Computed values

r2SCAN+rVV10 with HSE06 band edges predicts that the rhombohedral alumina (01-12)/ferroelectric orthorhombic hafnium oxide (110) heterojunction has a valence offset (film less substrate) of -0.386 eV and a conduction offset (film less substrate) of 1.77 eV. r2SCAN+rVV10 with HSE06 band edges predicts that the hafnium oxide (001) [Pbca]/orthorhombic distrontium silicide (100) heterojunction has a valence offset (film less substrate) of -5.08 eV and a conduction offset (film less substrate) of 0.142 eV. r2SCAN+rVV10 with HSE06 band edges predicts that the cubic zinc telluride (110)/trigonal tellurium (10-10) heterojunction has a valence offset (film less substrate) of -0.169 eV and a conduction offset (film less substrate) of 1.45 eV. r2SCAN+rVV10 with HSE06 band edges gives the cubic strontium chloride (111)/tetragonal SrAu2O4 (110) heterojunction a valence offset (film less substrate) of -1.06 eV and a conduction offset (film less substrate) of 2.46 eV. r2SCAN+rVV10 with HSE06 band edges gives the hexagonal aluminum nitride (10-10)/rhombohedral AgScO2 (01-12) heterojunction a valence offset (film less substrate) of -0.423 eV and a conduction offset (film less substrate) of 1.70 eV. r2SCAN+rVV10 with HSE06 band edges gives Fd-3m Co3O4(100) on C2/m Al2O3(100) a valence offset (film less substrate) of 1.02 eV and a conduction offset (film less substrate) of -2.41 eV. r2SCAN+rVV10 with HSE06 band edges gives the silica (101) [P4_12_12]/hexagonal molybdenum disulfide (0001) heterojunction a valence offset (film less substrate) of -3.77 eV and a conduction offset (film less substrate) of 2.34 eV. r2SCAN+rVV10 with HSE06 band edges gives the rhombohedral calcium cyanamide (01-12)/rhombohedral Ca2AsI (10-14) heterojunction a valence offset (film less substrate) of -1.80 eV and a conduction offset (film less substrate) of 0.953 eV. r2SCAN+rVV10 with HSE06 band edges predicts that the trigonal lanthanum oxyselenide (01-11)/cubic strontium titanate (100) heterojunction has a valence offset (film less substrate) of 1.38 eV and a conduction offset (film less substrate) of 1.30 eV. r2SCAN+rVV10 with HSE06 band edges predicts that P63mc ZnO(10-10) on Pcca BiGaO3(010), fit 3 has a valence offset (film less substrate) of -0.329 eV and a conduction offset (film less substrate) of -0.749 eV. r2SCAN+rVV10 with HSE06 band edges predicts that the cubic potassium bromide (110)/cubic cesium lead chloride (110) heterojunction has a valence offset (film less substrate) of -1.63 eV and a conduction offset (film less substrate) of 2.33 eV. r2SCAN+rVV10 with HSE06 band edges gives P42/mnm SnO2(100) on P42/ncm AuI(001) a valence offset (film less substrate) of -3.52 eV and a conduction offset (film less substrate) of -2.77 eV.